Simulation summary

tetragonal La2NiCdSb4 [P-4m2] / DFT-PBE / ΔHf: -0.69 eV/atom